Task: estimate the harmonic transition-state theory on RPBE//rev-vdW-DF2 result for the reaction CH3CH(CH3)OH* → CH3CH(CH2)OH* + H* on Ru(0001) precovered with 11.8 F per nm² (1.02 nm² cell) (remark: the barrier may be too high, as the path starts above the reactants' lowest state; may be too fast, as any rise to the separated fragments isn't counted).
Answer: lg(k$_{fwd}$/s⁻¹) at 200 °C -8.8, lg(k$_{fwd}$/s⁻¹) at 300 °C -5.1 and lg(k$_{fwd}$/s⁻¹) at 400 °C -2.5

Task: estimate the ωB97M-V//ωB97X-D3(BJ) result for the gas-phase dissociation TeMe(OtBu) → TeMe + OtBu (remark: not checked against measurements).
Answer: BDE(0 K) 2.15 eV

Task: estimate the r2SCAN+rVV10//rev-vdW-DF2 result for the surface reaction Si$_{2}$H$_{6}$(ads) → 2 SiH$_{3}$(ads) on Mo(110) with 2.3 preadsorbed Cp ligands per nm² (1.75 nm² cell) (remark: not checked against measurements; an adsorbed state may be short-lived; it may split as it lands).
Answer: Δ$_{r}$E for separately adsorbed species -4.71 eV

Q: What does DD-RSH-CAM give for Mo in an interstitial position in zinc orthostannate [P4$_{1}$22] (remark: a lower state may be missing; the guest may have taken a host atom's site; this method missed its lab check on levels)?
A: The PL FWHM (300 K, hole capture, initial charge +3) is 0.71 eV.

Task: estimate the r2SCAN-D4//ωB97X-D3(BJ) result for the vapor-phase abstraction reaction of (ethylcyclopentadienyl)dicarbonylrhodium with OH to Rh(cyclo[C(CH$_{2}$CH$_{2}$)CHCHCHCH])(CO)$_{2}$ + H$_{2}$O (remark: the same calculation in ωB97M-V missed its lab check on activation energies).
Answer: enthalpy of the doublet transition state relative to the separated reactants at 298 K -33.1 kJ/mol

Task: estimate the r2SCAN meta-GGA result for an O atom (of a hydroxyl; neighbours Ga at 2.02 Å (which has 5 O), In at 2.14 Å (4 O), In at 2.48 Å (6 O); H at 0.977 Å; 0.98 Å from the defect) at interstitial H (charge -1; as a hydroxyl; nearest metals Ga at 2.5 Å, In at 2.5 Å, In at 2.9 Å, In at 2.9 Å and Ga at 2.9 Å) in a-InGaO (In:Ga = 2:1) (remark: such values missed their lab check; a learned potential made the glass; metals trap two of the electrons, and in HSE06 such forms are almost never as stable as charge +1; includes a lasting rearrangement of the glass).
Answer: ¹⁷O quadrupole coupling constant (C_Q) -6.00 MHz and asymmetry parameter η of the electric field gradient tensor 0.53

Q: What does LAK on r2SCAN geometries give for BAs:Te (F-43m, [Te] = 2.3×10²¹ cm⁻³, 6.25% of the As sublattice) (periodic array of neutral dopants, at the undoped r2SCAN lattice, no spin-orbit coupling) (remark: the same calculation in HSE06 missed its lab check)?
A: The calculated E$_{g}$(doped) − E$_{g}$(undoped), taken between host-like band edges is -0.080 eV.

Q: What does r2SCAN + T-matrix and Boltzmann transport give for a substitutional Ba impurity in carbon [Fd-3m] (charge +2, 2 unpaired electrons, no free-carrier scattering) (remark: this method missed its lab check on dopants that give free carriers; leaves out scattering by the defect's spin or reorientation)?
A: The threshold defect concentration (10% decrease in lattice thermal conductivity κ$_{lat}$, 300 K) is 1.3e+18 cm⁻³ and the threshold defect concentration (50% decrease in lattice thermal conductivity κ$_{lat}$, 300 K) is 1.5e+19 cm⁻³.

Q: What does DFT (PBEsol) give for titanium trialuminide [I4/mmm] (D022 structure, in tension along [110], other stresses relaxed)?
A: The tensile Cauchy stress σ at a strain of 15% is 19.9 GPa, the tensile Cauchy stress σ at a strain of 17.5% is 20.3 GPa and the tensile Cauchy stress σ at a strain of 20% is 19.8 GPa.

Q: What does rev-vdW-DF2 give for an ordered monolayer of the amine C6H7N (R-NH2 → RNH2*, R = phenyl) on clean (110) facet of RuAl (remark: not checked against measurements; r2SCAN+rVV10's magnetism here may be an artefact; a small difference, which magnifies errors; at one density or more, a ring has leant over, and binds through its carbons)?
A: The incremental reaction energy per added molecule (3.19 → 3.99 nm⁻², negative if exothermic) is 0.3 eV.

Q: What does r2SCAN+rVV10 give for a C atom (bonded to 3 H and C) of intact adsorbed EtSH on clean (101)-oriented anatase-type TiO$_{2}$ surface (coverage 0.86 per nm²)?
A: The interatomic distance between bonded C and H atoms is 1.09 Å, the C-C bond distance is 1.52 Å and the height z (z = 0 at the top heavy atom of the adsorbate-free surface) is 2.7 Å.

Q: What does r2SCAN on HSE06 geometries give for a defect pair of Ti incorporated on the Hf sublattice and S incorporated on the O sublattice in monoclinic hafnium oxide (charge -2, spin 1, on the O site with 3 Hf at a mean 2.08 Å, about C1 symmetry, nucleus: O with 3 Hf at 2.09 to 2.21 Å and 1 Ti at 2.16 Å, 2.16 Å from the atom with the most spin)?
A: The ¹⁷O quadrupole coupling constant is 0.32 MHz and the Voronoi spin population of the atom is 0.049 electrons.